When a Ga atom (bonded to 4 O; 3.11 Å from the defect) at interstitial H (charge -1; as H on metal; nearest metals Ga at 1.6 Å, Ga at 1.6 Å, Ga at 2.5 Å, Ga at 3.1 Å and Ga at 3.3 Å) in amorphous In-Ga-Zn oxide (In:Ga:Zn = 1:4:1) is calculated with DFT-r2SCAN (remark: such values missed their lab check; a learned potential made the glass; usually not the lowest form at this charge; includes a lasting rearrangement of the glass), the quadrupole coupling C_Q of ⁷¹Ga is -25.1 MHz and the field-gradient asymmetry η is 0.37. When a Ga atom (bonded to 4 O at 1.79 to 1.88 Å) in amorphous Ga-Zn-O with Ga:Zn = 5:1 (sample 3, generated by quenching, no defect introduced) is calculated with r²SCAN with semicore states (remark: such values missed their lab check; a learned potential made the glass), the quadrupole coupling C_Q of ⁷¹Ga is 16.4 MHz.